PBEsol gives Cu₂AuNiPt₂Fe₂ [P4̄m2, #115] (2/2 SL) a magnetic moment of 0.94 Bohr magnetons per atom.
OFR2 predicts that Al₄Y₆CdMg [P4/mmm, #123] (1/1 SL) (remark: doubtful: it includes the strain energy of another functional's geometry) has a heat of formation of -0.39 eV per atom.
PBEsol predicts that ordered Cd₀.₅Hg₀.₅Se [P4/nmm, #129] (4/4 SL) has a calculated VBM–CBM gap of 0.00 eV.
SCAN gives wolframite-type manganese molybdate [P2/c, #13] (remark: not the ground state) a magnetic moment of 0.83 Bohr magnetons per atom.
PBEsol predicts that RbScSe2 [R3m] has an electron effective mass m* of 0.71 m0.
r2SCAN predicts that TiRbKCl₅ [Pmm2, #25] (2/2 SL) has a magnetic moment of 0.12 Bohr magnetons per atom.
r²SCANh gives Sc2AlGaN4 [Pm] (1 + 1 superlattice) a 50th-percentile optical transition energy of 7.434 eV.
HSE06 predicts that Rb2CuP [Cmcm] has a heat of formation of -0.34 eV per atom.
r2SCAN gives GaLaTeSe [Pm, #6] (2/2 SL) a direction-averaged hole mass m_h (harmonic mean) of 0.366 m0 and a 50th-percentile optical transition energy of 3.674 eV.
LDA gives Pd₂Lu₂Li₂SiGe [P3m1, #156] (3/3 SL) a direction-averaged hole mass m_h (harmonic mean) of 0.241 m0.
LDA gives Ir₂Si [Pnma, #62] (remark: doubtful: it includes the strain energy of another functional's geometry) a heat of formation of -0.55 eV per atom.
HSE06 gives ditungsten boride [I4/mcm, #140] an electronic density of states near the Fermi level (within about 0.4 eV) of 0.414 states/eV per atom.
AM05 gives CdScCsS₃ [Cmcm, #63] (remark: doubtful: it includes the strain energy of another functional's geometry) a heat of formation of -1.47 eV per atom.
GLLB-SC predicts that GaBaSb [P3m1, #156] has a calculated VBM–CBM gap of 0.44 eV.
vdW-DF2 predicts that PtCsFrH₂ [P4/mmm, #123] (2/2 SL) has a heat of formation of -0.43 eV per atom.
PBEsol gives Pb₂AuPdY₄ [P1̄, #2] (2/2 SL) a heat of formation of -0.73 eV per atom.
PBEsol gives NbZrC [P3̄m1, #164] (2/2 SL) an electronic density of states near the Fermi level (within about 0.4 eV) of 0.762 states/eV per atom.
PET-MAD-S 1.6 (machine-learned potential) predicts that ordered In₂Te₀.₅S₀.₅ [Amm2, #38] has a heat of formation of -0.31 eV per atom.
MACE-MPA-0+D3(BJ) (machine-learned potential) gives RbHSO₃ [P1̄, #2] a heat of formation of -1.66 eV per atom.
LDA gives CuPd₂Fe [P4/mmm, #123] a magnetic moment of 0.84 Bohr magnetons per atom.
PBEsol gives yttrium disulfide [Immm, #71] (remark: doubtful: two programs disagree under PBEsol) an electron effective mass m* of 0.53 m0.
rev-vdW-DF2 gives SrAt2 [P-3m1] a heat of formation of -1.69 eV per atom.
vdW-DF2 predicts that NaLiSc2S4 [P3m1] (1 + 1 superlattice) has an electron effective mass m* of 0.95 m0.
MACE-MPA-0 (machine-learned potential) gives 2H-CuYO₂ a V/N of 15.9 Å³ per atom.
r²SCAN0 predicts that YLaAs₂Te₂ [P2₁/m, #11] (2/2 SL) (remark: doubtful) has a calculated VBM–CBM gap of 0.33 eV.
mBEEF gives Ag₂SiTeSe₂ [Cmc2₁, #36] a strong-absorption onset (α = 10 μm⁻¹) of 2.103 eV, a 589 nm reflectivity of 30.03 %, a RI at 589 nm of 3.353, an imaginary refractive index (589 nm) of 0.469, a RI at 193 nm of 1.992 and an imaginary refractive index (193 nm) of 1.587.
SCAN+rVV10 predicts that CuSiAsS [R3m, #160] has a direction-averaged hole mass m_h (harmonic mean) of 0.363 m0.
r2SCAN gives GaLi₂Ba [R3̄m, #166] a V/N of 27.0 Å³ per atom.
PBEsol predicts that InSc₃Se₆ [R3, #146] has a heat of formation of -1.35 eV per atom.
WC gives Hf₂Mg [R3̄m, #166] an electronic density of states near the Fermi level (within about 0.4 eV) of 0.669 states/eV per atom.
WC gives LaPt2Ga2 [P4/nmm] an electronic density of states near the Fermi level (within about 0.4 eV) of 0.666 states/eV per atom.
HSE06 gives PtGeO [Pca2₁, #29] a heat of formation of -0.88 eV per atom.